Computed values

[r2SCAN + T-matrix and Boltzmann transport] zinc blende indium(III) arsenide, substitutional Sn on the As site (Sn_As), net charge: +1, unpaired electrons: 2, free-carrier scattering omitted (remark: this method missed its lab check on dopants that give free carriers; the defect's scattering is probably a little low; leaves out scattering by the defect's spin or reorientation; rough, as its electronic state depends on the k-points; the host's gap nearly or wholly closes in this functional; sensitive to a small gap between the defect's levels): threshold defect concentration (lowering the lattice thermal conductivity at 300 K by 10%) = 4.8e+18 cm⁻³, threshold defect concentration (lowering the lattice thermal conductivity at 300 K by 50%) = 9.7e+19 cm⁻³
[HSE06 (partly with r2SCAN force constants) + T-matrix and Boltzmann transport] diamond-cubic Ge (Fd-3m), interstitial B, charge -1, no free-carrier scattering (remark: the same calculation in r2SCAN missed its lab check on dopants that give free carriers; rough, as its electronic state depends on the k-points): threshold defect concentration (lowering the lattice thermal conductivity at 300 K by 10%) = 5.3e+18 cm⁻³, threshold defect concentration (lowering the lattice thermal conductivity at 300 K by 50%) = 8.6e+19 cm⁻³
[HSE06 (partly with r2SCAN force constants) + T-matrix and Boltzmann transport] zinc blende Ge0.5Si0.5 (#216), interstitial N (N_i), ordered model, q = +1, without phonon-carrier scattering (remark: the same calculation in r2SCAN missed its lab check on dopants that give free carriers; rough, as its electronic state depends on the k-points; the real, disordered material conducts heat much less well): threshold defect concentration (lowering the lattice thermal conductivity at 300 K by 10%) = 1.4e+18 cm⁻³, threshold defect concentration (lowering the lattice thermal conductivity at 300 K by 50%) = 3.3e+19 cm⁻³
[HSE06 (partly with r2SCAN force constants) + T-matrix and Boltzmann transport] zinc blende boron nitride, substitutional Fe on the B site (Fe_B), net charge: -2, unpaired electrons: 3, free-carrier scattering omitted (remark: the same calculation in r2SCAN missed its lab check on dopants that give free carriers; the defect's scattering is probably a little low; leaves out scattering by the defect's spin or reorientation; from a small supercell, whose images affect the defect strongly): threshold defect concentration (lowering the lattice thermal conductivity at 300 K by 10%) = 3e+18 cm⁻³, threshold defect concentration (lowering the lattice thermal conductivity at 300 K by 50%) = 5.2e+19 cm⁻³